SevenNet-0 (machine-learned potential) gives a neutral C_i center in NiRhYB2C in I-4m2, #119 (30-atom simulation cell, with respect to the elemental phases) a formation enthalpy of 1.78 eV. HSE06 hybrid DFT predicts that a neutral H_i center in Pb7Se4Te3 in Immm, #71 (28 atoms per supercell) has a calculated width of the largest electronic gap close to EF of 0.720 eV and a calculated HOMO-LUMO gap of 0.000 eV. optB88-vdW predicts that a neutral Al_Ta center in Al7Ta in Fm-3m, #225 (64 atoms per supercell) has a density of states N(E) averaged over approximately EF ± 0.4 eV of 0.547 states/eV per atom. r2SCAN meta-GGA predicts that a neutral v_S center (site 4 of 7) in Zn4Cd3S7 in Cm, #8 (28-atom simulation cell, with respect to the elemental phases) has a formation enthalpy of 2.79 eV. PET-OMat-S+D3(BJ) (machine-learned potential) predicts that MgCaGe in P4/nmm, #129 has an atomic volume of 22.9 Å3/atom. DFT (PBEsol) predicts that Zn4Rh2Y in P42/mnm, #136 (remark: without LO-TO splitting) has a highest optical phonon frequency at Γ of 247 cm^-1. PBEsol+D3(BJ) gives a sheet of SbTeCl in P3m1 (2 layers) a hole effective mass (harmonic mean over directions) of 1.166 m₀. HSE06 hybrid DFT predicts that the (0001) surface plane of ZnLi2Si in P63/mmc, #194 (4.1 Å thick film) (remark: doubtful: it includes the strain energy of another functional's geometry) has a specific surface energy of 0.43 J/m2. DFT (PBEsol) predicts that Pd20ZnCd3 in I4/mmm has a formation energy of -0.13 eV per atom. r2SCAN meta-GGA predicts that the (110) surface plane of anatase hafnium(IV) oxide (5.6 Å thick film) has a conduction band minimum below the vacuum level of 2.53 eV. Experiment gives HfO2 (phase not stated) an electron affinity of 2.7 eV. optB88-vdW gives an As_Se center in MoTaS3Se in R3m, #160 (1 out of 4) a substitution energy E_sub of 1.45 eV. DFT-LDA predicts that the (11-20) surface plane of Ni6Pd in R-3m, #166 (3.8 Å thick film) has a net magnetization of 0.69 μB per atom.